DFT results

With r2SCAN on HSE06 geometries, we obtain for Sc on Al's site next to a vacancy of Al in wurtzite AlN in P63mc (charge -2, spin 1/2, about C1 symmetry, nucleus: N with 4 Al at 1.89 to 1.90 Å, 2.89 Å from the atom with the most spin) (remark: in a test radical the isotropic part was over 25% off the all-electron value) an isotropic part of the nitrogen-14 hyperfine tensor of 4.89 MHz and an axial part b of the ¹⁴N hyperfine interaction (A∥ = a$_{iso}$ + 2b) of 2.17 MHz.